Calculated properties

Task: estimate the SG4 result for the Pt2Au (0001) surface [P-3m1] (t_film = 20.9 Å).
Answer: density of states N(E) averaged over approximately E_F ± 0.2 eV 1.177 states/eV per atom

Task: estimate the PET-MAD-S 1.6+D3(BJ) (machine-learned potential) result for MgHgZn2Se4 [I-4].
Answer: polycrystalline shear modulus in the Voigt-Reuss-Hill approximation 21.47 GPa, Young's modulus (Voigt–Reuss–Hill average) 57.04 GPa, c11 74.07 GPa, c12 47.06 GPa, c13 46.82 GPa and c33 70.09 GPa

Task: estimate the HSE result for a freestanding sheet of Sc2BiSbTe6 [Pm] (1 layer thick) (remark: doubtful).
Answer: ionization potential (IP) 6.13 eV

Q: What does HSEsol give for the VAlF5 (001) surface [Immm] (t_film = 7.6 Å) (remark: doubtful: it includes the strain energy of another functional's geometry)?
A: The surface energy is 0.99 J/m².

Q: What does HISS give for the KLiO (010) surface [Cmce] (t_film = 9.5 Å)?
A: The calculated electronic band gap is 3.51 eV.

Task: estimate the N12 result for the V(P)⁰ defect (3-fold site) in Ca2Ni3P4 [P-4m2] (cell size N_atoms = 36).
Answer: density of states N(E) averaged over approximately E_F ± 0.4 eV 0.510 states/eV per atom

Q: What does r²SCAN+rVV10 give for a freestanding sheet of At2Br [C2] (N = 4 layers)?
A: The ionization potential (IP) is 6.15 eV.

Task: estimate the GGA-PBEsol result for a freestanding sheet of BaPb2C2O6F2 [R-3m] (1 layer thick) (remark: doubtful: it includes the strain energy of another functional's geometry).
Answer: formation enthalpy -2.04 eV atom⁻¹

Q: What does DFT-LDA give for CsRbK2Pt2Te4 [C2] (remark: doubtful)?
A: The harmonic mean of the directional hole effective masses is 0.850 m₀.

Q: What does r²SCAN+D3(BJ) give for a freestanding sheet of In2Sb4Se4Te5 [Cm] (N = 2 layers)?
A: The mean nearest-neighbour distance is 2.857 Å, the vertical distance between the top and bottom atoms is 17.16 Å and the mean layer spacing is 10.02 Å.

Task: estimate the MACE-MPA-0 (machine-learned potential) result for the Co4NiAl5 (110) surface [P4/mmm] (t_film = 4.0 Å).
Answer: surface energy 2.09 J/m²

Q: What does rev-vdW-DF2 give for Ge substituting for Ga in Ti2Ru3Ga [P-3m1] (1 in 6)?
A: The density of states N(E) averaged over approximately E_F ± 0.4 eV is 0.515 states/eV per atom.

Task: estimate the GGA-PBEsol result for the Co(Rh) defect (site 2 of 2) in Ru3Rh [P-6m2] (with 16.7% cobalt) (remark: doubtful).
Answer: total magnetization of the cell 1.085 μ_B

Task: estimate the PET-OMat-S (machine-learned potential) result for ordered CoGa0.8Al0.2 [P4/mmm].
Answer: formation enthalpy -0.34 eV atom⁻¹

Q: What does GGA-PBEsol give for the TaNbMoMn (110) surface [F-43m] (t_film = 11.0 Å)?
A: The density of states N(E) averaged over approximately E_F ± 0.2 eV is 0.846 states/eV per atom, the spin polarization ratio near the Fermi energy is -3.94 % and the maximum local spin moment is 2.102 μ_B.

Q: What does HSE give for the (111) surface of UN2 [Fm-3m] (15.1 Å film)?
A: The calculated E_g (direct) is 1.766 eV.